* substitution of Si by As at the coincidence interface formed by the Si-terminated (111) surface of NiSi₂ and the Ta-terminated (0001) surface of WC-type TaN, optimal segregation site, A = 0.88 nm² per solute, coincidence lattice of 7:12 surface meshes, azimuthal rotation 10.9°, TaN strained by -1% and -1%: r2SCAN meta-GGA (remark: an idealized interface, with no sites tried inside the TaN) shortest As-Ni distance from the solute 2.36 Å, shortest As-Ta distance from the solute 2.65 Å, shortest As-Si distance from the solute 2.88 Å, Bader charge of the As solute -0.64 e, Voronoi volume of the As solute 15.4 Å³